{"formula": "CaHf15O31", "sg": "P1", "xc": "r²SCAN", "electron DOS mass m_de [m_e]": 3.4, "effective conduction band density of states (300 K) [cm⁻³]": 1.6e+20, "spacing of the two lowest CBs [eV]": 0.78, "effective mass of a hole (m*_h) [m_e]": 3.6, "density of states effective mass of holes [m_e]": 3.8, "N_V (300 K) [cm⁻³]": 1.8e+20}
{"formula": "Cl6Cs2Nb", "sg": "I4/mmm", "xc": "r2SCAN+rVV10", "electron DOS mass m_de [m_e]": 14, "effective conduction band density of states (300 K) [cm⁻³]": 1.3e+21, "separation between the lowest conduction band and the next one of the same spin [eV]": 0.00, "effective mass of a hole (m*_h) [m_e]": 10, "density of states effective mass of holes [m_e]": 10, "N_V (300 K) [cm⁻³]": 8.2e+20}
{"formula": "Rb4Se8SmTm3", "sg": "R-3m", "xc": "r2SCAN+rVV10", "electron DOS mass m_de [m_e]": 1.2, "effective conduction band density of states (300 K) [cm⁻³]": 3.4e+19, "spacing of the two lowest CBs [eV]": 0.00, "effective mass of a hole (m*_h) [m_e]": 0.69, "density of states effective mass of holes [m_e]": 1.4, "N_V (300 K) [cm⁻³]": 4.2e+19}
{"formula": "AgCrSe2", "sg": "P63/mmc", "xc": "r²SCAN", "electron DOS mass m_de [m_e]": 2.5, "effective conduction band density of states (300 K) [cm⁻³]": 1e+20, "separation between the lowest conduction band and the next one of the same spin [eV]": 0.70, "effective mass of a hole (m*_h) [m_e]": 0.95, "density of states effective mass of holes [m_e]": 1.3, "N_V (300 K) [cm⁻³]": 3.9e+19}
{"formula": "Rb3NaTh3S8", "sg": "R-3m", "xc": "r2SCAN+rVV10", "electron DOS mass m_de [m_e]": 3.5, "effective conduction band density of states (300 K) [cm⁻³]": 1.7e+20, "spacing of the two lowest CBs [eV]": 0.00, "effective mass of a hole (m*_h) [m_e]": 5.3, "density of states effective mass of holes [m_e]": 7.6, "N_V (300 K) [cm⁻³]": 5.3e+20}
{"formula": "Na2BiPuS4", "sg": "P2/m", "xc": "r²SCAN", "electron DOS mass m_de [m_e]": 14, "effective conduction band density of states (300 K) [cm⁻³]": 1.4e+21, "separation between the lowest conduction band and the next one of the same spin [eV]": 0.01, "density of states effective mass of holes [m_e]": 30, "N_V (300 K) [cm⁻³]": 4.1e+21, "VB1–VB2 splitting in the spin channel of the VBM [eV]": 0.00}
{"formula": "K2P3", "sg": "Fmmm", "xc": "r2SCAN+rVV10", "electron DOS mass m_de [m_e]": 0.78, "effective conduction band density of states (300 K) [cm⁻³]": 1.7e+19, "spacing of the two lowest CBs [eV]": 0.30, "effective mass of a hole (m*_h) [m_e]": 0.77, "density of states effective mass of holes [m_e]": 0.85, "N_V (300 K) [cm⁻³]": 2e+19}
{"formula": "C2N3Rb", "sg": "P21/c", "xc": "r²SCAN", "electron DOS mass m_de [m_e]": 8.7, "effective conduction band density of states (300 K) [cm⁻³]": 6.4e+20, "spacing of the two lowest CBs [eV]": 0.00, "effective mass of a hole (m*_h) [m_e]": 14, "density of states effective mass of holes [m_e]": 13, "N_V (300 K) [cm⁻³]": 1.2e+21}
{"formula": "Eu3(BO3)2F3", "sg": "C2/c", "xc": "r²SCAN", "electron DOS mass m_de [m_e]": 18, "effective conduction band density of states (300 K) [cm⁻³]": 2e+21, "separation between the lowest conduction band and the next one of the same spin [eV]": 0.00, "energy separation to the opposite-spin conduction band minimum [eV]": 3.87, "effective mass of a hole (m*_h) [m_e]": 19, "density of states effective mass of holes [m_e]": 15}
{"formula": "Co2Sb2TiZr", "sg": "Pm", "xc": "r²SCAN", "electron DOS mass m_de [m_e]": 3.9, "effective conduction band density of states (300 K) [cm⁻³]": 1.9e+20, "spacing of the two lowest CBs [eV]": 0.00, "effective mass of a hole (m*_h) [m_e]": 1.5, "density of states effective mass of holes [m_e]": 2.9, "N_V (300 K) [cm⁻³]": 1.2e+20}
{"formula": "BiMnO6Sb", "sg": "P-31c", "xc": "r2SCAN+U", "electron DOS mass m_de [m_e]": 2.6, "effective conduction band density of states (300 K) [cm⁻³]": 1e+20, "separation between the lowest conduction band and the next one of the same spin [eV]": 0.05, "effective mass of a hole (m*_h) [m_e]": 0.58, "density of states effective mass of holes [m_e]": 0.55, "N_V (300 K) [cm⁻³]": 1e+19}
{"formula": "O6PdTeTi", "sg": "P-31c", "xc": "r²SCAN", "electron DOS mass m_de [m_e]": 21, "effective conduction band density of states (300 K) [cm⁻³]": 2.5e+21, "separation between the lowest conduction band and the next one of the same spin [eV]": 0.06, "effective mass of a hole (m*_h) [m_e]": 5.2, "density of states effective mass of holes [m_e]": 8.0, "N_V (300 K) [cm⁻³]": 5.6e+20}
{"formula": "Cl6CsVY", "sg": "P312", "xc": "r2SCAN+U+rVV10", "electron DOS mass m_de [m_e]": 6.4, "effective conduction band density of states (300 K) [cm⁻³]": 4.1e+20, "separation between the lowest conduction band and the next one of the same spin [eV]": 0.02, "energy separation to the opposite-spin conduction band minimum [eV]": 0.00, "density of states effective mass of holes [m_e]": 19, "N_V (300 K) [cm⁻³]": 2e+21}
{"formula": "CeF12Pd3Rb2", "sg": "R-3m", "xc": "r²SCAN", "electron DOS mass m_de [m_e]": 22, "effective conduction band density of states (300 K) [cm⁻³]": 2.6e+21, "spacing of the two lowest CBs [eV]": 0.05, "effective mass of a hole (m*_h) [m_e]": 4.4, "density of states effective mass of holes [m_e]": 8.5, "N_V (300 K) [cm⁻³]": 6.3e+20}
{"formula": "GdKMnTe3", "sg": "Cmcm", "xc": "r2SCAN+rVV10", "electron DOS mass m_de [m_e]": 6.1, "effective conduction band density of states (300 K) [cm⁻³]": 3.8e+20, "separation between the lowest conduction band and the next one of the same spin [eV]": 0.00, "effective mass of a hole (m*_h) [m_e]": 1.4, "density of states effective mass of holes [m_e]": 3.3, "N_V (300 K) [cm⁻³]": 1.5e+20}
{"formula": "HMg2N", "sg": "I41/amd", "xc": "r²SCAN", "electron DOS mass m_de [m_e]": 0.87, "effective conduction band density of states (300 K) [cm⁻³]": 2.1e+19, "spacing of the two lowest CBs [eV]": 1.94, "effective mass of a hole (m*_h) [m_e]": 2.2, "density of states effective mass of holes [m_e]": 8.3, "N_V (300 K) [cm⁻³]": 6e+20}
{"formula": "Sr2CaIrO6", "sg": "P21/c", "xc": "r²SCAN", "electron DOS mass m_de [m_e]": 1.7, "effective conduction band density of states (300 K) [cm⁻³]": 5.7e+19, "separation between the lowest conduction band and the next one of the same spin [eV]": 0.31, "effective mass of a hole (m*_h) [m_e]": 3.5, "density of states effective mass of holes [m_e]": 4.2, "N_V (300 K) [cm⁻³]": 2.1e+20}
{"formula": "CoMn2SiO4", "sg": "Cm", "xc": "r2SCAN+U", "electron DOS mass m_de [m_e]": 0.87, "effective conduction band density of states (300 K) [cm⁻³]": 2e+19, "separation between the lowest conduction band and the next one of the same spin [eV]": 1.16, "effective mass of a hole (m*_h) [m_e]": 3.4, "density of states effective mass of holes [m_e]": 7.8, "N_V (300 K) [cm⁻³]": 5.5e+20}
{"formula": "CsK2O4Os", "sg": "I-4m2", "xc": "r²SCAN", "electron DOS mass m_de [m_e]": 7.7, "effective conduction band density of states (300 K) [cm⁻³]": 5.4e+20, "separation between the lowest conduction band and the next one of the same spin [eV]": 0.21, "effective mass of a hole (m*_h) [m_e]": 37, "density of states effective mass of holes [m_e]": 21, "N_V (300 K) [cm⁻³]": 2.5e+21}
{"formula": "Cs2Cu2US4", "sg": "C2/m", "xc": "r2SCAN+rVV10", "electron DOS mass m_de [m_e]": 5.3, "effective conduction band density of states (300 K) [cm⁻³]": 3e+20, "separation between the lowest conduction band and the next one of the same spin [eV]": 0.15, "effective mass of a hole (m*_h) [m_e]": 1.9, "density of states effective mass of holes [m_e]": 4.9, "N_V (300 K) [cm⁻³]": 2.7e+20}
{"formula": "F2OSb4Sr8", "sg": "I4/mmm", "xc": "r2SCAN+rVV10", "electron DOS mass m_de [m_e]": 0.35, "effective conduction band density of states (300 K) [cm⁻³]": 5.2e+18, "spacing of the two lowest CBs [eV]": 0.01, "effective mass of a hole (m*_h) [m_e]": 0.50, "density of states effective mass of holes [m_e]": 1.4, "N_V (300 K) [cm⁻³]": 4.2e+19}
{"formula": "Cu2ZnF8", "sg": "P4/mcc", "xc": "r²SCAN", "electron DOS mass m_de [m_e]": 4.9, "effective conduction band density of states (300 K) [cm⁻³]": 2.7e+20, "spacing of the two lowest CBs [eV]": 0.00, "effective mass of a hole (m*_h) [m_e]": 5.8, "density of states effective mass of holes [m_e]": 5.6, "N_V (300 K) [cm⁻³]": 3.3e+20}
{"formula": "CeIS", "sg": "Pbca", "xc": "r2SCAN+rVV10", "electron DOS mass m_de [m_e]": 22, "effective conduction band density of states (300 K) [cm⁻³]": 2.6e+21, "separation between the lowest conduction band and the next one of the same spin [eV]": 0.00, "energy separation to the opposite-spin conduction band minimum [eV]": 0.40, "effective mass of a hole (m*_h) [m_e]": 44, "density of states effective mass of holes [m_e]": 9.9}
{"formula": "C4H10Cl4S2Te", "sg": "P21", "xc": "r2SCAN+rVV10", "electron DOS mass m_de [m_e]": 4.7, "effective conduction band density of states (300 K) [cm⁻³]": 2.6e+20, "spacing of the two lowest CBs [eV]": 0.00, "effective mass of a hole (m*_h) [m_e]": 3.7, "density of states effective mass of holes [m_e]": 4.9, "N_V (300 K) [cm⁻³]": 2.7e+20}
{"formula": "Rb3GaSe3", "sg": "C2/m", "xc": "r2SCAN+rVV10", "electron DOS mass m_de [m_e]": 0.29, "effective conduction band density of states (300 K) [cm⁻³]": 3.9e+18, "spacing of the two lowest CBs [eV]": 0.77, "effective mass of a hole (m*_h) [m_e]": 3.6, "density of states effective mass of holes [m_e]": 3.1, "N_V (300 K) [cm⁻³]": 1.4e+20}
{"formula": "Cl6GaRb2Ti", "sg": "C2/m", "xc": "r2SCAN+U+rVV10", "electron DOS mass m_de [m_e]": 12, "effective conduction band density of states (300 K) [cm⁻³]": 1e+21, "separation between the lowest conduction band and the next one of the same spin [eV]": 0.01, "effective mass of a hole (m*_h) [m_e]": 23, "density of states effective mass of holes [m_e]": 12, "N_V (300 K) [cm⁻³]": 1.1e+21}
{"formula": "AlLaTe2", "sg": "Pm", "xc": "r2SCAN+rVV10", "electron DOS mass m_de [m_e]": 0.75, "effective conduction band density of states (300 K) [cm⁻³]": 1.6e+19, "spacing of the two lowest CBs [eV]": 0.70, "effective mass of a hole (m*_h) [m_e]": 0.20, "density of states effective mass of holes [m_e]": 0.44, "N_V (300 K) [cm⁻³]": 7.3e+18}
{"formula": "Sr2Pb2HoCu3O8", "sg": "P4/mmm", "xc": "r²SCAN", "electron DOS mass m_de [m_e]": 1.5, "effective conduction band density of states (300 K) [cm⁻³]": 4.8e+19, "separation between the lowest conduction band and the next one of the same spin [eV]": 0.00, "effective mass of a hole (m*_h) [m_e]": 0.58, "density of states effective mass of holes [m_e]": 2.7, "N_V (300 K) [cm⁻³]": 1.1e+20}
{"formula": "MgN2Zr", "sg": "Pnma", "xc": "r²SCAN", "electron DOS mass m_de [m_e]": 1.1, "effective conduction band density of states (300 K) [cm⁻³]": 3e+19, "spacing of the two lowest CBs [eV]": 0.21, "effective mass of a hole (m*_h) [m_e]": 0.49, "density of states effective mass of holes [m_e]": 0.71, "N_V (300 K) [cm⁻³]": 1.5e+19}
{"formula": "K2LiSe4U", "sg": "P2/m", "xc": "r2SCAN+rVV10", "electron DOS mass m_de [m_e]": 7.8, "effective conduction band density of states (300 K) [cm⁻³]": 5.5e+20, "separation between the lowest conduction band and the next one of the same spin [eV]": 0.00, "effective mass of a hole (m*_h) [m_e]": 3.6, "density of states effective mass of holes [m_e]": 5.8, "N_V (300 K) [cm⁻³]": 3.5e+20}
{"formula": "S8Sn3Te", "sg": "R-3m", "xc": "r2SCAN+rVV10", "electron DOS mass m_de [m_e]": 0.71, "effective conduction band density of states (300 K) [cm⁻³]": 1.5e+19, "spacing of the two lowest CBs [eV]": 0.00, "effective mass of a hole (m*_h) [m_e]": 0.87, "density of states effective mass of holes [m_e]": 3.7, "N_V (300 K) [cm⁻³]": 1.8e+20}
{"formula": "Li3S6V2Zr", "sg": "C2/m", "xc": "r²SCAN", "electron DOS mass m_de [m_e]": 13, "effective conduction band density of states (300 K) [cm⁻³]": 1.1e+21, "separation between the lowest conduction band and the next one of the same spin [eV]": 0.64, "effective mass of a hole (m*_h) [m_e]": 2.7, "density of states effective mass of holes [m_e]": 2.6, "N_V (300 K) [cm⁻³]": 1.1e+20}